Calculated properties

[AM05] orthorhombic Pb₃ZnSe₂Te₂ (No. 25), fixed Hg₃ZnSe₂Te₂ cell: calculated electronic band gap = 0.00 eV
[HSE06] tetragonal Cs₂InF₅ (No. 123), ε_biax = +1.5% in the (001) plane, all other strains zero: calculated electronic band gap = 6.99 eV
[HSE06] LaZnPb (P63mc): calculated electronic band gap = 0.00 eV
[HSE06] Pb6S2SeTe3 (C2/m): calculated electronic band gap = 1.04 eV
[HISS] D022 NbAl3 (I4/mmm), +0.75% shear strain between [100] and [001]: calculated electronic band gap = 0.00 eV [experiment: unstrained NbAl3 (tI8 (Al3Ti type), I4/mmm): band gap 0 eV (a metal, no gap)]
[r2SCAN+D3(BJ)] TaSn2Pt2Se10 (C2/m): calculated electronic band gap = 0.00 eV
[HSE06] orthorhombic NiIr₂Cu₃ (No. 47): calculated electronic band gap = 0.00 eV
[HSE06] cubic neptunium dihydride (NpH₂) (No. 225), ε_biax = +2.4% in the (001) plane, all other strains zero (remark: not the ground state): calculated electronic band gap = 0.00 eV
[PBE0] C13H10P4O5 (C2): calculated electronic band gap = 3.74 eV
[LDA] tetragonal diiron carbide (Fe₂C) (No. 140): calculated electronic band gap = 0.00 eV
[r2SCAN+rVV10] trigonal RbCaSbBr₆ (No. 163): calculated electronic band gap = 3.54 eV
[LDA] tetragonal YSn₂ (No. 141): calculated electronic band gap = 0.00 eV